Calculated properties

When Ir on the Ta site (Ir_Ta) in rocksalt tantalum monocarbide (space group No. 225) (1 out of 16) is calculated with HSE06 (remark: doubtful: it includes the strain energy of another functional's geometry), the substitutional energy is 4.56 eV.

When Sn substituting for Ge (next to 2 Ge, 2 Ni and 4 Pd) in Pd3NiGe4 (space group Pm) (1 in 16) is calculated with r²SCAN+SOC (remark: doubtful: it includes the strain energy of another functional's geometry), the substitutional energy is 0.11 eV.

We ran PBEsol on Si substituting for Co in PtCoO2 (space group R-3m) (1 in 7) and found that its substitutional energy is -3.21 eV.

When Ag substituting for Hg in MgHgSi2P4 (space group I-4) (1 in 5) is calculated with rMS-RPBEl (remark: doubtful: it includes the strain energy of another functional's geometry), the substitutional energy is 0.68 eV.

We ran rVV10 on N substituting for S (site 1 of 4) in Bi5SbS4Te5 (space group P3m1) (1 in 12) (remark: doubtful) and found that its substitutional energy is 2.92 eV.

When Ti substituting for Ta in Li2TaBiO6 (space group R3) (1 in 4) is calculated with r2SCAN, the substitutional energy is 2.71 eV.

We ran PET-MAD-S 1.6 (machine-learned potential) on Ga on the Cd site (Ga_Cd) in CdZn3SeTe3 (space group No. 160) (1 out of 4) and found that its substitutional energy is 0.76 eV.

We ran PET-OMat-S (machine-learned potential) on Mg on the Si site (Mg_Si) in AlB2-type yttrium disilicide (1 out of 16) and found that its substitutional energy is 0.24 eV.

We ran PET-OMat-S (machine-learned potential) on Ga on the Pt site (Ga_Pt) (site 7 of 7) in Pt7NiSi8 (space group No. 6) (1 out of 14) and found that its substitutional energy is 2.52 eV.

We ran r²SCAN+D3(BJ)-ATM on Se on the As site (Se_As) (4-fold site) in KCd2Zn2As3 (space group No. 166) (1 out of 12) (remark: doubtful) and found that its substitutional energy is -0.02 eV.

When Ti on the Mo site (Ti_Mo) (site 1 of 4) in NbMo7 (space group No. 123) (1 out of 28) is calculated with HSE06, the substitutional energy is -0.58 eV.

We ran PBEsol on Cd on the Fe site (Cd_Fe) in FePt2Ni (space group No. 123) (1 out of 8) and found that its substitutional energy is 0.05 eV.

When Al on the C site (Al_C) (site 1 of 2) in Si6C (space group No. 160) (1 out of 8) is calculated with r²SCAN+SOC (remark: doubtful: it includes the strain energy of another functional's geometry), the substitutional energy is -0.78 eV.

We ran rev-vdW-DF2 on Bi substituting for Te (site 3 of 3) in HfZr2Se3Te3 (space group P3m1) (1 in 12) (remark: doubtful: it includes the strain energy of another functional's geometry) and found that its substitutional energy is 1.52 eV.

When Ge substituting for Ga in MgGa2SiN4 (space group I-42m) (1 in 10) is calculated with r2SCAN, the substitutional energy is 2.99 eV.

When Sr on the Ba site (Sr_Ba) in BaPt4Si4 (space group No. 87) (1 out of 4) is calculated with HSE06, the substitutional energy is 0.03 eV.

We ran LDA on S on the O site (S_O) (1-fold site) in silver(I) arsenate (Ag3AsO4) (space group No. 161) (1 out of 16) (remark: doubtful: it includes the strain energy of another functional's geometry) and found that its substitutional energy is 1.22 eV.

When Ir substituting for Rh in Fe4RhNi3 (space group Pmma) (1 in 4) is calculated with PBEsol, the substitutional energy is -0.10 eV.

We ran PET-MAD-S 1.6 (machine-learned potential) on Se on the Te site (Se_Te) (next to 3 Cd and 1 Hg) in MgCd2Hg4Te7 (space group No. 8) (1 out of 21) and found that its substitutional energy is -0.23 eV.

When Ru substituting for Si in chalcopyrite MgSiP2 (space group I-42d) (1 in 10) is calculated with HSE06, the substitutional energy is 1.34 eV.

When Co on the Ni site (Co_Ni) in CuNiIrS4 (space group No. 74) (1 out of 4) is calculated with optB88-vdW (remark: doubtful: it includes the strain energy of another functional's geometry), the substitutional energy is -0.31 eV.

We ran r²SCAN+rVV10 on S on the Br site (S_Br) in HPbSeBr (space group No. 12) (1 out of 6) and found that its substitutional energy is 2.20 eV.

We ran r2SCAN on Sb on the P site (Sb_P) in cristobalite-type PNO (space group No. 24) (1 out of 12) (remark: doubtful: the cell isn't fully relaxed) and found that its substitutional energy is 4.00 eV.

When Cu on the Cd site (Cu_Cd) (site 1 of 3) in MgCd3Hg3S7 (space group No. 1) (1 out of 6) is calculated with SevenNet-l3i5 (machine-learned potential), the substitutional energy is 1.09 eV.